Calculated properties

When hexagonal CrGa2 [P6/mmm, no. 191] is calculated with MACE-MPA-0 (machine-learned potential), the elastic tensor component C11 is 113.7 GPa, the elastic tensor component C12 is 116.1 GPa, the elastic tensor component C13 is 28.09 GPa, the elastic tensor component C33 is 100.5 GPa and the elastic tensor component C44 is 35.69 GPa.
When tetragonal ordered Sn0.5Ge0.5As [I-42d, no. 122] is calculated with PET-OMAD-S (machine-learned potential) (remark: doubtful: it relaxed to a cell whose proportions differ from the given one's by over 8%), the elastic tensor component C11 is 95.89 GPa, the elastic tensor component C12 is 64.07 GPa, the elastic tensor component C13 is 19.81 GPa, the elastic tensor component C33 is 36.79 GPa and the elastic tensor component C44 is 6.02 GPa.
We ran PET-OMAD-S (machine-learned potential) on trigonal Ge2ZnS2Te [P3m1, no. 156] (remark: doubtful: the cell is unstable against strain in DFT) and found that its elastic tensor component C11 is 82.65 GPa, its elastic tensor component C12 is 49.23 GPa, its elastic tensor component C13 is 18.53 GPa, its elastic tensor component C33 is 34.30 GPa and its elastic tensor component C44 is -11.91 GPa.
We ran DFT (PBEsol) on rhombohedral CsClF2 [R-3m, no. 166] and found that its elastic tensor component C11 is 20.56 GPa, its elastic tensor component C12 is 13.12 GPa, its elastic tensor component C13 is 10.50 GPa, its elastic tensor component C33 is 12.55 GPa and its elastic tensor component C44 is -1.38 GPa.